Calculated properties

LiMnO2 (Fddd), neutral O interstitial, 32-atom cell, from the pure elements; PBEsol; formation energy 1.87 eV
BeAcGeH (P3m1), neutral Ge on the Be site (GeBe), 36-atom cell, μi = μi(pure element); r²SCAN; formation energy 0.85 eV
ZrTi4Ir(100) surface (C2/m), t_film = 12.1 Å; BEEF-vdW (remark: doubtful: it includes the strain energy of another functional's geometry); surface energy 2.37 J/m²
AlB2-type UB2(11-20) surface, t_film = 10.7 Å; HSE06; theoretical band gap 0.00 eV; vs measured: bulk UB2 (P6/mmm): band gap = 0 eV (a metal, no gap)